Simulation summary

fluorite-type platinum dialuminide (Fm3̄m, #225); MEAM (force field); lowest optical phonon frequency at Γ (imaginary shown as negative): 346.8 1/cm
Mg₂Cd₄S₃Se₃ (Cm, #8); PBEsol; lowest optical phonon frequency at Γ (imaginary shown as negative): 49.42 1/cm
Ta₄CN₃ (Cmm2, #35); PBEsol; lowest optical phonon frequency at Γ (imaginary shown as negative): 159.8 1/cm; electron-phonon coupling constant λ: 0.282; electron mean free path λ (300 K): 7.048 nm
RbAu₂PSe₄ (I222, #23); HSE06; lowest optical phonon frequency at Γ (imaginary shown as negative): 16.66 1/cm
Zr₂N₂Te (P6₃/mmc, #194), under 5 GPa pressure; r2SCAN; lowest optical phonon frequency at Γ (imaginary shown as negative): 74.32 1/cm
titanium vanadium silicide Ti₂VSi₂ (P4/mbm, #127), under uniaxial strain of +1% in the [110] direction, other dimensions fixed; HSE06; lowest optical phonon frequency at Γ (imaginary shown as negative): 139.9 1/cm
dihafnium sulfide (P6₃/mmc, #194), +2.4% (101̄0) biaxial strain; PBEsol; lowest optical phonon frequency at Γ (imaginary shown as negative): 69.96 1/cm
Sr-Ni-Cd compound SrNi₂Cd (R3̄m, #166); HSE06; lowest optical phonon frequency at Γ (imaginary shown as negative): 68.54 1/cm
rutile SnO2 (P42/mnm), +1.5% biaxial strain in the (100) plane; HSE06; lowest optical phonon frequency at Γ (imaginary shown as negative): 139.1 1/cm
In₂GaAlP₃Sb (Cm, #8), -1% (001) biaxial strain; PET-OMAD-S (machine-learned potential); lowest optical phonon frequency at Γ (imaginary shown as negative): 50.99 1/cm
CaGeSeO₆ (P312, #149); PBEsol; lowest optical phonon frequency at Γ (imaginary shown as negative): 185.1 1/cm; mean clamped-ion dielectric constant: 3.693; orientationally averaged refractive index in the long-wavelength limit: 1.922; birefringence (ne − no): -0.197
Mg4AuAl (I422); PBEsol; lowest optical phonon frequency at Γ (imaginary shown as negative): 99.57 1/cm; ρab (phonon-limited, 300 K): 10.15 micro-ohm cm; phonon contribution to the c-axis resistivity at 300 K: 8.852 micro-ohm cm; electron-phonon coupling constant λ: 0.387; electron mean free path λ (300 K): 12.47 nm
yttrium aluminum gallium nitride YAl₂Ga₂N₅ (R3m, #160); r2SCAN; lowest optical phonon frequency at Γ (imaginary shown as negative): 25.28 1/cm; mean clamped-ion dielectric constant: 5.583; orientationally averaged refractive index in the long-wavelength limit: 2.363; birefringence (ne − no): -0.134
Ca₉Te₂Se (C2/m, #12); MACE-MPA-0 (machine-learned potential); lowest optical phonon frequency at Γ (imaginary shown as negative): 44.05 1/cm
2H-carborundum, [11̄00] axis strained uniaxially by +0.8%; r2SCAN; lowest optical phonon frequency at Γ (imaginary shown as negative): 270.7 1/cm; κl,avg (300 K): 443.7 W/mK; κL perpendicular to c at 300 K: 466.0 W/mK; κL along the c axis at 300 K: 399.1 W/mK; orientation-averaged phonon thermal conductivity at 300 K for isotopically pure material: 499.0 W/mK [lab value: unstrained SiC (4H, P63mc): thermal conductivity = 345 W/(m K) (single crystal, along c, 300 K, semi-insulating); unstrained SiC (6H, P63mc): thermal conductivity = 490 W/(m K) (single crystal, in the basal plane, 300 K, high purity); unstrained SiC (phase not stated): thermal conductivity = 4.9 W/(cm K) (300 K)]
Al4As2PSb (I-4); GFN1-xTB (tight binding); lowest optical phonon frequency at Γ (imaginary shown as negative): 43.84 1/cm